DFT results

Neutral Ni on the Co site (next to 9 Co and 3 Ni) in Co4PdNi3 (C2/m, no. 12) (32-atom cell, μi = μi(pure element)) was studied in SevenNet-0 (machine-learned potential), where its ΔEf equals 0.11 eV.

A neutral Pd vacancy in Ca4PdAg (P4/mmm) (24-atom cell, from the pure elements) was studied in PBEsol, where its ΔEf equals 1.90 eV.

Within OFR2, a neutral Ca-on-Mg antisite (site 3 of 3) in CaMg5Sc4 (P4/mmm) (40-atom cell, from the pure elements) (remark: doubtful: it includes the strain energy of another functional's geometry) is found to have a ΔEf of 1.01 eV.

A neutral C vacancy in HfZrCGe (P-6m2, no. 187) (32-atom cell, μi = μi(pure element)) was studied in PET-MAD-S 1.6 (machine-learned potential), where its ΔEf equals 3.46 eV.

A neutral H vacancy in a sheet of LiH2N (48-atom cell, μi = μi(pure element)) was studied in LDA (remark: doubtful: it includes the strain energy of another functional's geometry), where its ΔEf equals 2.91 eV.

A neutral Co vacancy (next to 8 Ga) in Co4ZnGa3 (P4/mmm, no. 123) (32-atom cell, μi = μi(pure element)) was studied in PBEsol, where its ΔEf equals 0.61 eV.

Within WC, a neutral Ga vacancy (site 6 of 6) in Ga6PAs2Sb3 (P1, no. 1) (24-atom cell, μi = μi(pure element)) (remark: doubtful: it includes the strain energy of another functional's geometry) is found to have a ΔEf of 2.19 eV.

Within SevenNet-0 (machine-learned potential), a neutral interstitial Xe atom in Sr2PtZn7 (P-4m2, no. 115) (30-atom cell, μi = μi(pure element)) is found to have a ΔEf of 5.70 eV.

Neutral As on the Se site (site 2 of 3) in Y6AsSe5 (C2/m, no. 12) (36-atom cell, μi = μi(pure element)) was studied in HSE06 (remark: doubtful: it includes the strain energy of another functional's geometry), where its ΔEf equals 0.01 eV.

Within MACE-MPA-0 (machine-learned potential), a neutral Te vacancy (site 3 of 4) in Cd3Zn2SeTe4 (R3m, no. 160) (40-atom cell, μi = μi(pure element)) is found to have a ΔEf of 2.79 eV.

Within HSE06, neutral Ir on the In site in MgIr2In (P4/mmm, no. 123) (32-atom cell, μi = μi(pure element)) (remark: doubtful: it includes the strain energy of another functional's geometry) is found to have a ΔEf of 1.81 eV.

A neutral Co vacancy in CoGeTe (Pbca) (24-atom cell, from the pure elements) was studied in PBEsol, where its ΔEf equals 2.02 eV.

A neutral P-on-Rh antisite (14-fold site) in Sc2Rh5P2 (P4/mmm) (36-atom cell, from the pure elements) was studied in rVV10 (remark: doubtful: it includes the strain energy of another functional's geometry), where its ΔEf equals -0.09 eV.

Within PBEsol, neutral interstitial Cu in CaCu2Zn9 (P6/mmm, no. 191) (36-atom cell, μi = μi(pure element)) is found to have a ΔEf of 0.59 eV.

Within SOGGA, neutral Cd on the Pb site in PbCdSnS3 (P3m1, no. 156) (24-atom cell, μi = μi(pure element)) is found to have a ΔEf of 0.13 eV.

A neutral Au vacancy (14-fold site) in Ca4Au3Sb (I4/mmm) (32-atom cell, from the pure elements) was studied in rev-vdW-DF2 (remark: doubtful: it includes the strain energy of another functional's geometry), where its ΔEf equals 1.13 eV.

Neutral Ga on the Te site in MgGaAlSe3Te (P1, no. 1) (35-atom cell, μi = μi(pure element)) was studied in HSE06 (remark: doubtful: it includes the strain energy of another functional's geometry), where its ΔEf equals 2.68 eV.

Within SevenNet-l3i5 (machine-learned potential), a neutral P vacancy (site 2 of 2) in In7P2Sb5 (Cm) (42-atom cell, from the pure elements) is found to have a ΔEf of 1.21 eV.

A neutral Sn vacancy (site 1 of 2) in Ti12InSn3 (Pmmm, no. 47) (32-atom cell, μi = μi(pure element)) was studied in r2SCAN, where its ΔEf equals 4.50 eV.

Within MACE-MPA-0 (machine-learned potential), neutral C on the Al site in Cr4InAlC2 (P-6m2, no. 187) (32-atom cell, μi = μi(pure element)) is found to have a ΔEf of 3.49 eV.

A neutral Sr vacancy (5-fold site) in SrSnO3 (C2221) (40-atom cell, from the pure elements) was studied in PBEsol, where its ΔEf equals 9.03 eV.

Neutral interstitial Te in Zr3TaSe7Te (Cm, no. 8) (36-atom cell, μi = μi(pure element)) was studied in BEEF-vdW (remark: doubtful: it includes the strain energy of another functional's geometry), where its ΔEf equals 3.05 eV.

Within PBEsol, a neutral Ir vacancy in IrCuAl2 (Cmme) (32-atom cell, from the pure elements) is found to have a ΔEf of 3.41 eV.

Within optB88-vdW, a neutral Hg vacancy (next to 3 S and 1 Se) in Hg2SSe (P3m1, no. 156) (36-atom cell, μi = μi(pure element)) (remark: doubtful: it includes the strain energy of another functional's geometry) is found to have a ΔEf of 1.59 eV.